Computed values

[r²SCAN+U] Ca3V10O25 (space group P1, #1): electron effective mass for density of states calculations = 11 m_0, 300 K effective density of conduction-band states NC = 9.3e+20 cm⁻³, energy separation to the next conduction band of the same spin = 0.01 eV, opposite-spin CB edge relative to the overall CB minimum = 0.37 eV, DOS effective mass m*_DOS (holes) = 8.6 m_0, 300 K effective density of valence-band states NV = 6.4e+20 cm⁻³
[r²SCAN+U] Sr2CoTiO6 (space group Fm-3m, #225): electron effective mass for density of states calculations = 2.1 m_0, 300 K effective density of conduction-band states NC = 7.7e+19 cm⁻³, energy separation to the next conduction band of the same spin = 0.09 eV, mh = 1.8 m_0, DOS effective mass m*_DOS (holes) = 4.1 m_0, 300 K effective density of valence-band states NV = 2.1e+20 cm⁻³
[r²SCAN] Ba2EuRuO6 (space group C2/m, #12): electron effective mass for density of states calculations = 5.9 m_0, 300 K effective density of conduction-band states NC = 3.6e+20 cm⁻³, energy separation to the next conduction band of the same spin = 0.83 eV, mh = 1.8 m_0, DOS effective mass m*_DOS (holes) = 1.6 m_0, 300 K effective density of valence-band states NV = 5.2e+19 cm⁻³
[r²SCAN+U] CeScO3 (space group Pnma): electron effective mass for density of states calculations = 30 m_0, 300 K effective density of conduction-band states NC = 4.1e+21 cm⁻³, energy separation to the next conduction band of the same spin = 0.00 eV, DOS effective mass m*_DOS (holes) = 35 m_0, 300 K effective density of valence-band states NV = 5.2e+21 cm⁻³, energy offset ΔE to the next same-spin valence band = 0.00 eV
[r²SCAN] ScGe2TaO8 (space group I-4m2, #119): electron effective mass for density of states calculations = 2.9 m_0, 300 K effective density of conduction-band states NC = 1.2e+20 cm⁻³, energy difference between the first and second conduction bands = 0.78 eV, mh = 3.1 m_0, DOS effective mass m*_DOS (holes) = 4.6 m_0, 300 K effective density of valence-band states NV = 2.4e+20 cm⁻³
[r²SCAN] BaCuCrSe3 (space group P21/m): electron effective mass for density of states calculations = 4.0 m_0, 300 K effective density of conduction-band states NC = 2e+20 cm⁻³, energy separation to the next conduction band of the same spin = 0.00 eV, mh = 0.94 m_0, DOS effective mass m*_DOS (holes) = 2.1 m_0, 300 K effective density of valence-band states NV = 7.8e+19 cm⁻³
[r²SCAN+U] 1:2 ordered perovskite Ba3NiNb2O9: electron effective mass for density of states calculations = 1.4 m_0, 300 K effective density of conduction-band states NC = 4.2e+19 cm⁻³, energy separation to the next conduction band of the same spin = 0.05 eV, mh = 1.3 m_0, DOS effective mass m*_DOS (holes) = 4.4 m_0, 300 K effective density of valence-band states NV = 2.3e+20 cm⁻³
[r²SCAN] ZnGe(SO4)3 (space group R3c): electron effective mass for density of states calculations = 0.48 m_0, 300 K effective density of conduction-band states NC = 8.3e+18 cm⁻³, energy difference between the first and second conduction bands = 2.52 eV, mh = 20 m_0, DOS effective mass m*_DOS (holes) = 26 m_0, 300 K effective density of valence-band states NV = 3.4e+21 cm⁻³
[r²SCAN] Cs2H2As2O7 (space group C2/c, #15): electron effective mass for density of states calculations = 0.54 m_0, 300 K effective density of conduction-band states NC = 9.9e+18 cm⁻³, energy difference between the first and second conduction bands = 0.69 eV, mh = 8.7 m_0, DOS effective mass m*_DOS (holes) = 7.7 m_0, 300 K effective density of valence-band states NV = 5.3e+20 cm⁻³
[r²SCAN+U] Sr3CoTaO7 (space group Fmm2, #42): electron effective mass for density of states calculations = 1.1 m_0, 300 K effective density of conduction-band states NC = 3e+19 cm⁻³, energy separation to the next conduction band of the same spin = 0.00 eV, mh = 0.75 m_0, DOS effective mass m*_DOS (holes) = 1.5 m_0, 300 K effective density of valence-band states NV = 4.8e+19 cm⁻³
[r²SCAN+rVV10] Hg2SO4 (space group P2/c, #13): electron effective mass for density of states calculations = 0.44 m_0, 300 K effective density of conduction-band states NC = 7.3e+18 cm⁻³, energy difference between the first and second conduction bands = 1.25 eV, mh = 0.55 m_0, DOS effective mass m*_DOS (holes) = 0.61 m_0, 300 K effective density of valence-band states NV = 1.2e+19 cm⁻³
[r²SCAN] Ag2Ga2GeO6 (space group C2/m, #12): electron effective mass for density of states calculations = 0.41 m_0, 300 K effective density of conduction-band states NC = 6.7e+18 cm⁻³, energy difference between the first and second conduction bands = 4.05 eV, mh = 2.0 m_0, DOS effective mass m*_DOS (holes) = 3.5 m_0, 300 K effective density of valence-band states NV = 1.6e+20 cm⁻³
[r²SCAN+rVV10] C11H14O8 (space group P21, #4): electron effective mass for density of states calculations = 6.2 m_0, 300 K effective density of conduction-band states NC = 3.9e+20 cm⁻³, energy difference between the first and second conduction bands = 0.00 eV, mh = 7.6 m_0, DOS effective mass m*_DOS (holes) = 8.9 m_0, 300 K effective density of valence-band states NV = 6.7e+20 cm⁻³
[r²SCAN] Ba3Ac2PuN6 (space group C2/m): electron effective mass for density of states calculations = 1.2 m_0, 300 K effective density of conduction-band states NC = 3.3e+19 cm⁻³, energy separation to the next conduction band of the same spin = 0.21 eV, opposite-spin CB edge relative to the overall CB minimum = 0.02 eV, mh = 0.88 m_0, DOS effective mass m*_DOS (holes) = 0.85 m_0
[r²SCAN+rVV10] Ba4NpS6 (space group R-3c): electron effective mass for density of states calculations = 4.2 m_0, 300 K effective density of conduction-band states NC = 2.1e+20 cm⁻³, energy separation to the next conduction band of the same spin = 0.01 eV, opposite-spin CB edge relative to the overall CB minimum = 0.65 eV, mh = 2.5 m_0, DOS effective mass m*_DOS (holes) = 1.5 m_0
[r²SCAN] B3AsO6 (space group C2/c, #15): electron effective mass for density of states calculations = 1.8 m_0, 300 K effective density of conduction-band states NC = 6.2e+19 cm⁻³, energy difference between the first and second conduction bands = 1.12 eV, mh = 2.3 m_0, DOS effective mass m*_DOS (holes) = 5.2 m_0, 300 K effective density of valence-band states NV = 3e+20 cm⁻³
[r²SCAN] BaLaPuO6 (space group P-31c): electron effective mass for density of states calculations = 11 m_0, 300 K effective density of conduction-band states NC = 8.8e+20 cm⁻³, energy separation to the next conduction band of the same spin = 0.00 eV, opposite-spin CB edge relative to the overall CB minimum = 0.15 eV, mh = 4.9 m_0, DOS effective mass m*_DOS (holes) = 6.5 m_0
[r²SCAN+rVV10] RaCdOTe (space group P63mc): electron effective mass for density of states calculations = 0.19 m_0, 300 K effective density of conduction-band states NC = 2.2e+18 cm⁻³, energy difference between the first and second conduction bands = 0.54 eV, mh = 0.83 m_0, DOS effective mass m*_DOS (holes) = 1.6 m_0, 300 K effective density of valence-band states NV = 5.1e+19 cm⁻³
[r²SCAN] CsNpTaO6 (space group Imma): electron effective mass for density of states calculations = 3.4 m_0, 300 K effective density of conduction-band states NC = 1.6e+20 cm⁻³, energy separation to the next conduction band of the same spin = 0.00 eV, DOS effective mass m*_DOS (holes) = 39 m_0, 300 K effective density of valence-band states NV = 6.1e+21 cm⁻³, energy offset ΔE to the next same-spin valence band = 0.00 eV
[r²SCAN] Li2Pb3US6 (space group C2/m): electron effective mass for density of states calculations = 10 m_0, 300 K effective density of conduction-band states NC = 8e+20 cm⁻³, energy separation to the next conduction band of the same spin = 0.01 eV, mh = 7.1 m_0, DOS effective mass m*_DOS (holes) = 4.1 m_0, 300 K effective density of valence-band states NV = 2.1e+20 cm⁻³
[r²SCAN] SrCa2CuF8 (space group P-1, #2): electron effective mass for density of states calculations = 14 m_0, 300 K effective density of conduction-band states NC = 1.3e+21 cm⁻³, energy separation to the next conduction band of the same spin = 3.47 eV, opposite-spin CB edge relative to the overall CB minimum = 3.39 eV, mh = 16 m_0, DOS effective mass m*_DOS (holes) = 9.0 m_0
[r²SCAN] CaZn(AsO4)F (space group C2/c, #15): electron effective mass for density of states calculations = 0.43 m_0, 300 K effective density of conduction-band states NC = 7e+18 cm⁻³, energy difference between the first and second conduction bands = 1.83 eV, mh = 3.4 m_0, DOS effective mass m*_DOS (holes) = 6.4 m_0, 300 K effective density of valence-band states NV = 4.1e+20 cm⁻³
[r²SCAN+U] NaMg2TiF8 (space group Cmmm, #65): electron effective mass for density of states calculations = 12 m_0, 300 K effective density of conduction-band states NC = 9.9e+20 cm⁻³, energy separation to the next conduction band of the same spin = 0.00 eV, opposite-spin CB edge relative to the overall CB minimum = 0.68 eV, mh = 26 m_0, DOS effective mass m*_DOS (holes) = 11 m_0
[r²SCAN] Na3PtSc3O8 (space group R-3m, #166): electron effective mass for density of states calculations = 2.0 m_0, 300 K effective density of conduction-band states NC = 7.1e+19 cm⁻³, energy difference between the first and second conduction bands = 0.86 eV, mh = 2.6 m_0, DOS effective mass m*_DOS (holes) = 6.5 m_0, 300 K effective density of valence-band states NV = 4.1e+20 cm⁻³
[r²SCAN] defect chalcopyrite ZnGa2S4 (space group I-4, #82): electron effective mass for density of states calculations = 0.25 m_0, 300 K effective density of conduction-band states NC = 3.2e+18 cm⁻³, energy difference between the first and second conduction bands = 0.70 eV, mh = 1.0 m_0, DOS effective mass m*_DOS (holes) = 3.7 m_0, 300 K effective density of valence-band states NV = 1.8e+20 cm⁻³
[r²SCAN] AgNb3O8 (space group Cm, #8): electron effective mass for density of states calculations = 1.6 m_0, 300 K effective density of conduction-band states NC = 5.1e+19 cm⁻³, energy difference between the first and second conduction bands = 0.58 eV, mh = 5.9 m_0, DOS effective mass m*_DOS (holes) = 8.1 m_0, 300 K effective density of valence-band states NV = 5.8e+20 cm⁻³
[r²SCAN] half-Heusler ZrRhBi: electron effective mass for density of states calculations = 3.7 m_0, 300 K effective density of conduction-band states NC = 1.8e+20 cm⁻³, energy difference between the first and second conduction bands = 0.36 eV, mh = 0.53 m_0, DOS effective mass m*_DOS (holes) = 1.6 m_0, 300 K effective density of valence-band states NV = 5e+19 cm⁻³
[r²SCAN+rVV10] RbCeS2Cl (space group P21/m): electron effective mass for density of states calculations = 31 m_0, 300 K effective density of conduction-band states NC = 4.3e+21 cm⁻³, energy difference between the first and second conduction bands = 0.00 eV, mh = 3.0 m_0, DOS effective mass m*_DOS (holes) = 4.1 m_0, 300 K effective density of valence-band states NV = 2.1e+20 cm⁻³
[r²SCAN+rVV10] BaPb2(CO3)2F2 (space group R-3m, #166): electron effective mass for density of states calculations = 6.1 m_0, 300 K effective density of conduction-band states NC = 3.8e+20 cm⁻³, energy difference between the first and second conduction bands = 0.62 eV, mh = 1.4 m_0, DOS effective mass m*_DOS (holes) = 12 m_0, 300 K effective density of valence-band states NV = 1e+21 cm⁻³
[r²SCAN] Tl2PO3 (space group Pbca): electron effective mass for density of states calculations = 1.7 m_0, 300 K effective density of conduction-band states NC = 5.8e+19 cm⁻³, energy difference between the first and second conduction bands = 0.00 eV, mh = 1.9 m_0, DOS effective mass m*_DOS (holes) = 3.3 m_0, 300 K effective density of valence-band states NV = 1.5e+20 cm⁻³
[r²SCAN] Cs2TlGa3F12 (space group R-3m, #166): electron effective mass for density of states calculations = 2.1 m_0, 300 K effective density of conduction-band states NC = 7.6e+19 cm⁻³, energy difference between the first and second conduction bands = 1.10 eV, mh = 11 m_0, DOS effective mass m*_DOS (holes) = 18 m_0, 300 K effective density of valence-band states NV = 2e+21 cm⁻³
[r²SCAN+rVV10] Cs3AuSe2 (space group R-3c): electron effective mass for density of states calculations = 0.47 m_0, 300 K effective density of conduction-band states NC = 8.1e+18 cm⁻³, energy difference between the first and second conduction bands = 0.82 eV, mh = 2.4 m_0, DOS effective mass m*_DOS (holes) = 3.5 m_0, 300 K effective density of valence-band states NV = 1.7e+20 cm⁻³